DFT results

When Cu6SnWSe8 in F-43m is calculated with HSE06 with spin-orbit coupling where it matters, at 300 K, the m*_DOS,h (HSE06) is 1.36 m0.
When Mn3(BO3)2 in Pnnm is calculated with hybrid DFT (HSE06) (remark: without scattering by spins), the a-axis lattice thermal conductivity at 300 K (BTE, HSE06) is 3.75 W/m-K, the κ_lat along the b axis at 300 K from the phonon Boltzmann equation in HSE06 is 3.80 W/m-K, the c-axis κl at T = 300 K obtained by solving the BTE at the HSE06 level is 3.39 W/m-K, the Tr(κL)/3 of the isotope-pure crystal at 300 K from the phonon Boltzmann equation with HSE06 is 3.77 W/m-K and the highest principal lattice thermal conductivity at 300 K from the Peierls–Boltzmann equation with the HSE06 hybrid functional is 3.80 W/m-K.
When CdZn4Se4S in Imm2 is calculated with DFT (r2SCAN), the a-axis lattice thermal conductivity at 300 K (r2SCAN, phonon BTE) is 11.04 W/m-K, the κph(300 K) parallel to b from the Peierls–Boltzmann equation at the r²SCAN level is 8.23 W/m-K, the r2SCAN BTE lattice thermal conductivity along c at 300 K is 9.35 W/m-K, the MFP below which phonons contribute 50% of κ_lat at 300 K (r²SCAN, BTE) is 197.1 nm, the average LTC at 300 K excluding isotope scattering, from r2SCAN Boltzmann transport calculations is 9.84 W/m-K and the Γ_4ph/Γ_total of heat-carrying phonons (r2SCAN, 300 K) is 16.5 %.
When MgHgSn2P4 in I-4 is calculated with r2SCAN+rVV10, the a-axis lattice thermal conductivity at 300 K (r2SCAN, phonon BTE) is 4.81 W/m-K, the κph(300 K) parallel to b from the Peierls–Boltzmann equation at the r²SCAN level is 4.81 W/m-K, the r2SCAN BTE lattice thermal conductivity along c at 300 K is 3.84 W/m-K, the MFP below which phonons contribute 50% of κ_lat at 300 K (r²SCAN, BTE) is 125.8 nm, the average LTC at 300 K excluding isotope scattering, from r2SCAN Boltzmann transport calculations is 4.61 W/m-K and the four-phonon scattering fraction for heat-carrying modes at 300 K from the Boltzmann transport equation with r2SCAN is 20.8 %.
We ran DFT (r2SCAN) on the (001) Cu2CdGeS4 surface in I-42m and found that its IP is 5.09 eV.
We ran Boltzmann equation in r2SCAN+rVV10 on Ga2Te2Se in Cc (temperature: 300) and found that its κl,avg (300 K, phonon BTE, r2SCAN) is 3.21 W/m-K, its worst-direction phonon thermal conductivity kph at 300 K (Boltzmann transport, r2SCAN) is 2.86 W/m-K, its κL anisotropy (max/min) at 300 K from the r²SCAN phonon BTE is 1.35, its mean relative phonon linewidth at 300 K (BTE, r2SCAN) is 1.32 % and its wave-like tunneling fraction of the lattice thermal conductivity at 300 K from the Boltzmann transport equation with r2SCAN is 2.02 %.
When Fe7Ni2 in Fmmm is calculated with phonons alone in PBEsol, with the spins held in order, at 300 K, the intrinsic (phonon-limited) resistivity ρ at 300 K is 7.16 μΩ-cm and the electron MFP for e-ph scattering ℓe-ph(300 K) is 19.7 nm.
In the lab, CdSe (P63mc) shows a band gap of 1.7 eV (bulk). When hexagonal CdSe is calculated with DFT (r2SCAN), the computed band gap is 1.10 eV.
When CaCu3O4 in Pm-3n is calculated with r2SCAN+U, the D_calc is 5.71 g/cm^3 and the energy relative to the most stable decomposition products is -10 meV per atom.
We ran r2SCAN+U on Cu2CoSiO5 in P2_1 and found that its modulus of rigidity is 40 GPa and its modulus of elasticity is 109 GPa.
When CaRhIn in Pnma is calculated with DFT (r2SCAN), the net spin moment is 0.00 μB per atom.
We ran G0W0 with spin-orbit coupling on Bi2WO6 in Aea2 and found that its computed band gap is 3.62 eV.